Simulation summary

With r²SCAN, we obtain for the (110) surface of CaCo4N4 in I4/m an E<sub>vac</sub> − E<sub>F</sub> of 1.95 eV. With r2SCAN+rVV10, we obtain for Mg3AgSb3 in R-3m a heat of formation of -0.30 eV/atom. Calculations on Ti2Ni9Si in R-3m with r²SCAN yield a bulk modulus of 221 GPa. With r²SCAN, we obtain for Zr<sub>2</sub>VB<sub>2</sub> in P4/mbm, #127 a V/N of 13.8 Å³/atom. Calculations on Sc<sub>2</sub>SnS<sub>4</sub> in C2/m, #12 with r2SCAN+rVV10 yield a magnetic moment per atom of 0.00 μ_B/atom. With r2SCAN+rVV10, we obtain for Y<sub>2</sub>SbS<sub>3</sub> in P-3m1, #164 a mass density of 4.04 g/cm³, an energy relative to competing phases of 109 meV atom⁻¹ and an E<sub>coh</sub> of 5.37 eV/atom. With r²SCAN, we obtain for FeAlTeO6 in P-421m a shear modulus of elasticity of 120 GPa and a Young modulus of 302 GPa. Calculations on scottyite (BaCu<sub>2</sub>Si<sub>2</sub>O<sub>7</sub>) with a test of r2SCAN's magnetic order (no splitting calculated) yield a mean altermagnetic spin-splitting energy calculated with the HSE06 hybrid functional of 0.000 eV. Calculations on Ti<sub>2</sub>CO<sub>2</sub> in C2/m, #12 with r2SCAN+rVV10 yield a V/N of 10.0 Å³/atom. With r2SCAN+U, we obtain for VPO<sub>4</sub>·2H<sub>2</sub>O in P2<sub>1</sub>/c, #14 a bulk modulus of 71 GPa. With r2SCAN+U+rVV10, we obtain for vanadia in P2<sub>1</sub>/m, #11 a bulk modulus of 40 GPa. In the lab, V2O5 (Pmmn) shows a bulk modulus of 50 GPa. With r2SCAN+U+rVV10, we obtain for CuFeIn<sub>2</sub>O<sub>5</sub> in P-6m2, #187 a largest atomic magnetic moment of 3.82 μB, a spontaneous magnetization of 0.00 T and an energy of the lowest non-ferromagnetic order relative to the ferromagnetic state of -200 meV per magnetic atom. With r2SCAN+U, we obtain for CoFe<sub>2</sub>In<sub>3</sub>AlO<sub>10</sub> in R3m, #160 a spin-spiral stabilization energy relative to the most stable collinear configuration of 9.0 meV per magnetic atom, a spin-spiral twist rate q of 361 ° per nm, a real-space periodicity of the spiral magnetic order of 10 Å and a spin-spiral turn angle between the closest neighbors that turn, measured from collinear alignment of 60 deg. With r2SCAN+U, we obtain for Sr<sub>8</sub>Ti<sub>5</sub>Re<sub>3</sub>O<sub>24</sub> in P-1, #2 a largest atomic magnetic moment of 1.19 μB, a spontaneous magnetization of 0.00 T and an energy of the lowest non-ferromagnetic order relative to the ferromagnetic state of -138 meV per magnetic atom. Calculations on Nb<sub>3</sub>MnP<sub>4</sub> in P6<sub>3</sub>/mmc, #194 with r2SCAN+rVV10 yield a V/N of 15.6 Å³/atom. Calculations on MnFe<sub>2</sub>Se<sub>4</sub> in Pban, #50 with r2SCAN+rVV10 yield a magnetic moment per atom of 0.00 μ_B/atom.